Computed values

We ran PBEsol on HSE06 geometries on the Si_{B}–B_{N} complex in h-boron nitride (at the measured lattice, charge 0, spin 1/2, about Cs symmetry, nucleus: B with 2 N at 1.45 to 1.46 Å and 1 B at 1.61 Å, 1.61 Å from the atom with the most spin, mean of 2 alike) and found that its a_iso(¹¹B) is -14.2 MHz, its axial part b of the boron-11 hyperfine tensor (where A∥ = a + 2b) is 3.22 MHz, its ¹¹B quadrupolar coupling constant C_Q is 3.97 MHz and its net spin within the atom's Voronoi cell is 0.060 electrons.
We ran DFT-r2SCAN on an O atom (bonded to 1 In and 3 Zn; 3.09 Å from the defect) at two interstitial H from a split H2 (charge 0; as one H on metal and a hydroxyl; the metals nearest to either H are Zn at 1.7 Å, Zn at 1.8 Å, In at 2.7 Å, Zn at 2.7 Å and Zn at 2.7 Å) in amorphous 5:1:6 indium-gallium-zinc oxide (remark: not checked against measurements; a learned potential made the glass; with the core hole its sign may differ) and found that its ΔE_B(O 1s, initial state) with respect to the pristine-film O average is 0.26 eV and its ΔE_B(O 1s, initial state) with respect to the same site in the defect-free cell is 0.04 eV.
We ran optB88-vdW on rev-vdW-DF2 geometries on an ordered monolayer of the thiol C4H10S (R-SH → RS* + H*, R = butyl, H* on a surface anion) on bare β-Ga2O3(010) (1.46 molecules per nm², 1 per cell) (remark: not checked against measurements; the uncoated surface has a lower, rebuilt form) and found that its grafting energy per molecule from the vapour onto the ungrafted surface (favourable when negative) is -3.16 eV.
We ran r²SCAN+rVV10 on a neutral B atom on Al's site in clean AlN(10-10) (1.23 nm² cell) (remark: this method missed its lab check) and found that its segregation energy, 6th atomic layer → first (top) atomic layer (negative = favourable) is -2.25 eV, its E_seg (layer 6 → layer 2), negative if favorable is -0.51 eV, its segregation energy from the 6th to the 3rd atomic layer, negative if favorable is -0.11 eV and its energy of the atom in the fourth layer relative to the sixth layer is -0.11 eV.
We ran rev-vdW-DF2//r²SCAN+rVV10 on the reaction Co* + Cl* + HI(g) → CoI* + HCl(g) at the added Co atom (originally bonded to 4 Cl) on CoCl2(10-14) with one added CoCl2 unit (1.49 nm² cell) (remark: not checked against measurements; its electronic state is in doubt) and found that its ligand uptake energy (negative = exothermic) is -0.41 eV.
We ran r²SCAN+rVV10 on the etch step (*Ge)2Ge(OH)2 + H2O(g) + NH3(g) → (*Ge)Ge(OH)3 + *GeH + NH3(g) (H2O breaking the Ge-Ge back bond, with NH3 as the proton's relay; once the site has reacted with 1 H2O) on dimerized Ge(100)-(2×1) with one terminal Ge-H bond per dimer atom (A_cell = 1.28 nm²) (remark: not checked against measurements) and found that its co-adsorption energy of the two reactant molecules (negative if bound) is -1.04 eV, its energy of the separated products relative to the separated reactants is 0.22 eV, its E(adsorbed products) − E(separated reactants) is -0.31 eV and its desorption energy of the gas-phase product is 0.53 eV.
When diffusion of the pair of substitutional Cl and a vacancy on Ru sites in bulk RuAl is calculated with DFT-PBEsol (remark: the same calculation in r2SCAN missed its lab check), the E_m is 2.36 eV.
We ran r²SCAN+rVV10 on a shorted HfO2-based FeCAP (Pca21 phase, (111) orientation) with Cr(111) electrodes (t = 6 cation planes, Cr (bcc) strained to film, abrupt, single-domain, P relative to Fm-3m fluorite) (remark: this method missed its lab check; the electrode is strained by up to 5.6%; sensitive to spin; includes any change in the interface's bonding) and found that its ΔΦ_B for electrons (P away from electrode − P toward electrode) is -0.46 eV and its effective screening length λ_eff is -0.052 Å.
We ran DFT-HSE06 on interstitial O in amorphous InGaZnO4 (cooled at 3 K/ps) (at a site where it rests at charge 0 as a peroxide ion, with O bonded to Ga at 2.01 Å, In at 2.19 Å, In at 2.30 Å, and O bonded to Zn at 1.96 Å, In at 2.42 Å) (remark: a learned potential made the glass; not checked against measurements, and a related check on crystals missed; a single hole may be bound too weakly; one site in one model) and found that its U_eff is -0.41 eV.
When cadmium diffusion via vacancies in rhodium silicide (RhSi) in Pnma, #62 (Si sublattice, paired with V_Si, lattice parameters b < a < c) is calculated with RPBE on r²SCAN geometries (remark: not checked against measurements), the solute–vacancy binding enthalpy at 0 K (positive when the pair is bound) is 0.47 eV.
When InSb (F-43m) with Be replacing 3.12% of the In atoms (4.5×10²⁰ cm⁻³) (neutral dopant repeated periodically, cell clamped at the dopant-free r2SCAN+rVV10 lattice, SO coupling ignored) is calculated with TASK on r²SCAN geometries (remark: not checked against measurements), the depth of the Fermi level below the VBM is 0.204 eV and the CBM position above E_F is 0.640 eV.
When InAs (F-43m) with Sn on 6.25% of the As sites (1.1×10²¹ cm⁻³) (periodic array of neutral dopants, at the undoped r2SCAN+rVV10 lattice, no spin-orbit coupling) is calculated with DFT-r2SCAN (remark: not checked against measurements), the dopant-induced energy shift of the lowest-lying state split from the valence-band edge is -0.572 eV, the VBM spectral weight (lowest split component) is 18 %, the ΔE on doping of the 2nd-lowest split VBM level is 0.298 eV and the spectral weight of the second-lowest sublevel of the split valence band edge is 80 %.
We ran HSE06-D3(BJ)//r²SCAN+rVV10 on the reaction GaCl3(g) → GaCl2* + Cl* (dissociative adsorption; GaCl2 goes to the P atom and Cl to the Ga atom) at two bonded surface atoms (bare Ga and bare P) on clean (110) surface of GaP (A_cell = 1.25 nm²) (remark: its k-points omit Γ, so the gap may be too wide) and found that its computed energy gap of the unreacted thin slab including surface states is 2.34 eV, its position of the slab's highest filled level on the vacuum scale prior to the reaction step is -6.03 eV, its slab LUMO energy relative to vacuum before the reaction step is -3.69 eV, its computed thin-slab band gap including surface states at the transition state is 2.38 eV and its computed band gap of the thin slab with adsorbed products (surface states included) is 2.44 eV.
When Be_{N} in Ti2CN in I41/amd, #141 (alloy with an ordered atomic arrangement) is calculated with RPBE on r²SCAN geometries (remark: not checked against measurements), the dissolution energy of Be with bulk Be and N2 as reference states is 4.33 eV.
When O-vacancy defect near the interface of an amorphous HfO2 film on amorphous SiO2 (model #2) (0.3 Å deep in a-HfO2, measured from interface 1) is calculated with DFT-r2SCAN (remark: one site in one model; a lower structure may be missing; the same calculation in HSE06 missed its lab check), the +2/0 CTL referenced to the VBM of amorphous HfO2 is 2.68 eV.
We ran a mean-field microkinetic model on rev-vdW-DF2 (worse than guessing on published processes) on thermal ALD of MoSi2 on Si-terminated tetragonal MoSi2(112) using MoO2Br2, SiCl4 and H2 in sequence (doses: 10 Pa for 2 s then 100 Pa for 10 s then 100 Pa for 10 s, with 5 s purges) (remark: this model missed its lab check; some by-products' volatility is assumed; saturation is unsure, as dense layers rebuild the surface; no growth of MoSi2, with solid SiO2 favoured; that may be false, as this functional puts deposition too far uphill) and found that its net Mo growth per cycle at 300 °C is 0.00 atoms/nm² and its net Si growth per cycle at 300 °C is 0.00 atoms/nm².
When an O atom (neighbours Ga at 1.81 Å (which has 4 O), Zn at 1.98 Å (4 O), In at 2.08 Å (5 O)) in amorphous 1:4:1 indium-gallium-zinc oxide (sample 4, generated by quenching, no defect introduced, smeared by 1 eV, energy axis anchored to the peak position measured for ZnO) is calculated with r²SCAN with half a core hole (remark: such values missed their lab check; a learned potential made the glass), the O K-edge absorption onset at a cross section of 0.25 Mb is 531.86 eV, the O K-edge XAS centroid (528–548 eV) is 539.12 eV, the O K-edge XANES peak energy (peak 1 of 4) is 534.1 eV, the absorption peak position E_peak at the O K edge (peak 2 of 4) is 536.2 eV, the photon energy at the 3rd of 4 O K-edge absorption maxima is 538.9 eV and the O K-edge XANES peak energy (peak 4 of 4) is 543.5 eV.
We ran HSE06 on r²SCAN geometries on a Zn atom (bonded to 4 O at 1.87 to 2.09 Å) in amorphous In-Zn-O with In:Zn = 1:2 (defect-free, melt-quenched sample 4) (remark: such values missed their lab check; a learned potential made the glass) and found that its C_Q (e²qQ/h) of ⁶⁷Zn is -23.8 MHz.
When I trapped at a vacancy in Pd in Fm-3m (vacancies in equilibrium, under 1 bar each of HI and H2, if no compound forms) is calculated with RPBE on rescaled r²SCAN geometries (remark: not checked against measurements; run without spin, though r2SCAN would give the crystal moments), the log₁₀ c_eq (dissolved I atoms per host atom, T = 100 °C) is -16.9, the log₁₀ c_eq (dissolved I atoms per host atom, T = 400 °C) is -11.4 and the log₁₀ c_eq (dissolved I atoms per host atom, T = 800 °C) is -8.8.
When SiH2I on Si-terminated NbSi2(10-12) with 9.1 Cl atoms per nm² preadsorbed (slab cell with a surface area of 1.53 nm²) is calculated with rev-vdW-DF2 (remark: this method missed its lab check on clean surfaces; the surface itself rearranges; the layer rearranges into a higher form than its reference, and a lower one may exist; a bond is so stretched that an adsorbate may be little more than its pieces; the layer has a lower arrangement that the search missed; the search may have missed a lower arrangement of the layer; may include a further rebuilding of the surface; the clean surface was searched harder than the layer), the adsorption energy difference from the bare surface (positive if weaker) is 1.13 eV.
When the reaction Si3H8* → SiH3SiH2SiH2* + H* on Si-terminated PtSi(011) (axes b < a < c) precovered with 4.4 PF3 per nm² (slab cell with a surface area of 1.58 nm²) is calculated with RPBE//rev-vdW-DF2 (remark: the layer has a lower arrangement that the search missed; the search may have missed a lower arrangement of the layer; the clean surface was searched harder than the layer; the saddle is mainly another motion than the bond's breaking; it binds differently on the clean surface), the change in transition-state energy from the clean surface, with both energies relative to the gas is 0.68 eV.
We ran PBEsol ΔSCF on r²SCAN geometries on Mg on Si's site next to Ti on Si's site in 4H-SiC in P63mc (4H polytype, charge -2, on the Si site with 4 C at 1.88 to 1.89 Å, atom: Mg with 4 C at 2.08 to 2.09 Å, part of the defect) (remark: such values missed their lab check, which had only other elements; the frozen core may make Mg's shifts 10 to 20% too large) and found that its Mg 2p core-level binding energy shift relative to substitutional Mg on the Si site in charge state -2 is 0.14 eV.
When the transition state of the gas-phase protolysis WHCp2F + HF → WCp2F2 + H2 (singlet path) is calculated with ωB97X-D3(BJ), the unsigned imaginary frequency ν_i is 123 cm⁻¹, the d(W–H) of the additional bond between the reactants is 1.65 Å, the bond order (Mayer) of the additional W···H bonding interaction between the reactants is 0.83 and the Hirshfeld fragment charge (first reactant) is 0.46 e.
When an O atom (bonded to 1 Ga and 2 Zn; to 2 Ga and 2 Zn without the defect; 3.09 Å from the defect) at interstitial H (charge -1; as a hydroxyl; nearest metals Zn at 2.4 Å, Zn at 2.4 Å, Zn at 2.5 Å, Zn at 2.6 Å and Ga at 2.7 Å) in amorphous Ga-Zn oxide (Ga:Zn = 1:1) is calculated with HSE06 on r²SCAN geometries (remark: such values missed their lab check; a learned potential made the glass; metals trap two of the electrons; includes a lasting rearrangement of the glass), the ¹⁷O quadrupole coupling constant (C_Q) is -4.58 MHz.